Mo(110) with adsorbed MoF6 by detailed balance with unit sticking on optB88-vdW//rev-vdW-DF2 (remark: the same calculation in rev-vdW-DF2 missed its lab check on binding energies; an adsorbed state has a lower form, perhaps behind a barrier) → common logarithm of the desorption rate coefficient k_des in s⁻¹ at 200 °C -14.0, common logarithm of the desorption rate coefficient k_des in s⁻¹ at 300 °C -9.0, common logarithm of the desorption rate coefficient k_des in s⁻¹ at 400 °C -5.4
W(110) with adsorbed SiCl2(CH3)2 by detailed balance with unit sticking on rev-vdW-DF2 (remark: this method missed its lab check on binding energies) → common logarithm of the desorption rate coefficient k_des in s⁻¹ at 200 °C 9.6, common logarithm of the desorption rate coefficient k_des in s⁻¹ at 300 °C 10.7, common logarithm of the desorption rate coefficient k_des in s⁻¹ at 400 °C 11.4
Pt(CH3)2(cod) adsorbed on Si-terminated PtSi(011) (axes b < a < c), cod: 1,5-cyclooctadiene by detailed balance with unit sticking on optB88-vdW//rev-vdW-DF2 (remark: the same calculation in rev-vdW-DF2 missed its lab check on binding energies) → common logarithm of the desorption rate coefficient k_des in s⁻¹ at 200 °C -3.6, common logarithm of the desorption rate coefficient k_des in s⁻¹ at 300 °C 0.3, common logarithm of the desorption rate coefficient k_des in s⁻¹ at 400 °C 2.9
tmeda adsorbed on Al/Ni-terminated NiAl(110), tmeda: tetramethylethylenediamine by detailed balance with unit sticking on rev-vdW-DF2 (remark: this method missed its lab check on binding energies) → common logarithm of the desorption rate coefficient k_des in s⁻¹ at 200 °C 4.5, common logarithm of the desorption rate coefficient k_des in s⁻¹ at 300 °C 7.0, common logarithm of the desorption rate coefficient k_des in s⁻¹ at 400 °C 8.7
CH2NH on Si/Ti-terminated Ti5Si3(0001) by detailed balance with unit sticking on rev-vdW-DF2 (remark: this method missed its lab check on binding energies; the program warned about an electronic state) → common logarithm of the desorption rate coefficient k_des in s⁻¹ at 200 °C -12.0, common logarithm of the desorption rate coefficient k_des in s⁻¹ at 300 °C -6.8, common logarithm of the desorption rate coefficient k_des in s⁻¹ at 400 °C -3.2
CoF2 adsorbed on the Si-terminated CoSi2(111) surface by detailed balance with unit sticking on optB88-vdW//rev-vdW-DF2 (remark: the same calculation in rev-vdW-DF2 missed its lab check on binding energies; some starts fell apart, so it may be short-lived) → common logarithm of the desorption rate coefficient k_des in s⁻¹ at 200 °C -14.3, common logarithm of the desorption rate coefficient k_des in s⁻¹ at 300 °C -8.9, common logarithm of the desorption rate coefficient k_des in s⁻¹ at 400 °C -5.1
Ru(chd)(CO)3 adsorbed on Ru(0001), chd: 1,3-cyclohexadiene by detailed balance with unit sticking on r2SCAN+rVV10//rev-vdW-DF2 (remark: the same calculation in rev-vdW-DF2 missed its lab check on binding energies) → common logarithm of the desorption rate coefficient k_des in s⁻¹ at 200 °C -26.0, common logarithm of the desorption rate coefficient k_des in s⁻¹ at 300 °C -17.9, common logarithm of the desorption rate coefficient k_des in s⁻¹ at 400 °C -12.2
atomic F adsorbed on Si-terminated NbSi2(10-12) by detailed balance with unit sticking on r2SCAN+rVV10//rev-vdW-DF2 (remark: the same calculation in rev-vdW-DF2 missed its lab check on binding energies) → common logarithm of the desorption rate coefficient k_des in s⁻¹ at 200 °C -38.8, common logarithm of the desorption rate coefficient k_des in s⁻¹ at 300 °C -29.5, common logarithm of the desorption rate coefficient k_des in s⁻¹ at 400 °C -22.9